Computed values

Task: estimate the RPBE on rescaled r2SCAN geometries result for a self-supporting film (orientation (112), thickness 3.04 nm) of PTa (I41md) (28 atomic layers thick, inequivalent surfaces, Ta termination on top) (remark: not checked against measurements).
Answer: E − E_bulk per atom at 0 K 0.134 eV per atom and energy relative to bulk, normalised to the nominal surface area (T = 0 K) 2.05 J/m2

Task: estimate the PBEsol on rescaled r2SCAN geometries result for a self-supporting film (orientation (001), thickness 1.43 nm) of Al3Ru2 (I4/mmm) (10 atomic layers, Al termination top and bottom, bulk-truncated d12(Al–Ru) = 1.26 Å) (remark: not checked against measurements).
Answer: E − E_bulk per atom at 0 K 0.169 eV per atom and energy relative to bulk, normalised to the nominal surface area (T = 0 K) 1.43 J/m2